DFT results

amorphous InGaO_x (In/Ga = 1/5), Ga atom (neighbours O at 1.82, 1.88, 1.88 and 1.88 Å; nearest metal Ga at 3.02 Å; 4.72 Å from the defect) at an O vacancy holding one H (charge 0; as H on metal; the missing O was bonded to 1 In and 2 Ga; nearest metals Ga at 1.9 Å, In at 2.1 Å, Ga at 2.1 Å, Ga at 3.1 Å and Ga at 3.6 Å) by r2SCAN (remark: a learned potential made the glass; this form is never the stable one in HSE06) -> net s spin on the atom (in its PAW sphere) 0.006 electrons, net p spin on the atom (in its PAW sphere) 0.006 electrons, net d spin on the atom (in its PAW sphere) 0.002 electrons
a-Ga2O3, Ga atom (neighbours O at 1.87, 1.87, 1.89 and 1.92 Å; nearest metal Ga at 2.90 Å; 3.04 Å from the defect) at an O vacancy holding one H (charge 0; as H on metal; the missing O was bonded to 3 Ga; nearest metals Ga at 1.9 Å, Ga at 2.0 Å, Ga at 3.0 Å, Ga at 3.0 Å and Ga at 3.0 Å) by LAK on r²SCAN geometries (remark: a learned potential made the glass; this form is never the stable one in HSE06) -> net s spin on the atom (in its PAW sphere) 0.001 electrons, net p spin on the atom (in its PAW sphere) -0.002 electrons, net d spin on the atom (in its PAW sphere) 0.001 electrons
amorphous InGaZnO4, In atom (neighbours O at 2.11, 2.11, 2.18, 2.24, 2.25 and 2.32 Å; nearest metal Zn at 2.93 Å; 4.83 Å from the defect) at an O vacancy (charge +1; the missing O was bonded to 1 Ga and 2 Zn; nearest metals Ga at 1.7 Å, Zn at 2.1 Å, Zn at 2.4 Å, Ga at 3.2 Å and Ga at 3.4 Å) by HSE06 on r²SCAN geometries (remark: a learned potential made the glass; it may ionize in a larger cell; this form is never the stable one in HSE06) -> net s spin on the atom (in its PAW sphere) 0.009 electrons, net p spin on the atom (in its PAW sphere) 0.004 electrons, net d spin on the atom (in its PAW sphere) 0.001 electrons
amorphous InZnO_x (In/Zn = 1/3), O atom (neighbours Zn at 1.97 Å (which has 4 O), Zn at 1.99 Å (4 O), Zn at 2.00 Å (4 O), Zn at 2.17 Å (5 O); 2.41 Å from the defect) at interstitial H (charge 0; as H on metal; nearest metals Zn at 1.8 Å, Zn at 1.8 Å, Zn at 2.4 Å, Zn at 3.0 Å and Zn at 3.1 Å) by LAK on r²SCAN geometries (remark: a learned potential made the glass; the structure isn't a minimum in HSE06; this form is never the stable one in HSE06) -> net s spin on the atom (in its PAW sphere) 0.004 electrons, net p spin on the atom (in its PAW sphere) 0.160 electrons